Computed values

amorphous ternary oxide containing indium and zinc in a mole ratio of 5 to 1, In atom (bonded to 5 O; to 6 O without the defect; 3.30 Å from the defect) at interstitial H (charge -1; as H on metal; nearest metals Zn at 1.7 Å, In at 2.2 Å, In at 2.4 Å, Zn at 3.1 Å and In at 3.1 Å) by r2SCAN (remark: not checked against measurements; a learned potential made the glass; usually not the lowest form at this charge; includes a lasting rearrangement of the glass; without the cell's charged background, about 0.2 eV higher per unit of positive charge; with the core hole its sign may differ) => In 1s XPS binding energy shift (initial-state approximation) referenced to the mean of all In sites in the defect-free film 0.19 eV, initial-state ΔBE(In 1s) vs. the same atom without the defect 0.25 eV
one Na atom on free-standing pristine monolayer 1H-WSe2, at 4% biaxial tension, where it lands by r2SCAN+rVV10 (remark: the spin state depends on the k-mesh) => site-projected moment of Na (Hirshfeld scheme) 0.00 μ_B, net spin moment 1 μ_B